Calculated properties

Q: What does DFT (r2SCAN) give for Mg15Hf16ZrN32 (P-4m2)?
A: The V/N is 11.2 Å³ per atom.

Task: estimate the HSEsol result for O4 Si1 Zn2 (I4̄2d, #122).
Answer: theoretical VBM–CBM gap 4.73 eV
When O4 Si1 Zn2 (willemite, R-3) is measured, the band gap is 5.4 eV.